Simulation summary

- galena (lead monosulfide) (space group Fm-3m, #225), iridium replacing lead (Ir_Pb), Ir doping level: 6.25%: rev-vdW-DF2 (remark: doubtful: the moment doesn't fit the electron count, so bands are partly filled on this k-mesh) computed energy gap between occupied and unoccupied states 0.000 eV
- platinum copper sulfide (Pt2CuS4) (space group P-1, #2), iodine replacing sulfur (I_S) (next to 2 Cu and 2 Pt), 1-in-24 replacement: PBEsol (remark: doubtful: it relaxed to a cell whose proportions differ from the given one's by over 8%) computed energy gap between occupied and unoccupied states 0.000 eV
- indium aluminum antimonide (InAl6Sb7) (space group R3m, #160), neutral antimony vacancy (V_Sb) (site 6 of 7), simulation box of 42 atoms: DD-PBE0 (remark: doubtful: the step to a band edge, which was taken from another method's bands, may not hold here) computed energy gap between occupied and unoccupied states 0.000 eV
- CoC14N2H18O5 (space group Pm, #6), chlorine replacing oxygen (Cl_O) (site 1 of 5), 1-in-5 replacement: HSE06 computed energy gap between occupied and unoccupied states 1.343 eV, total magnetic moment per cell 2 μ_B, highest spin magnetic moment among all atomic sites 2.641 μ_B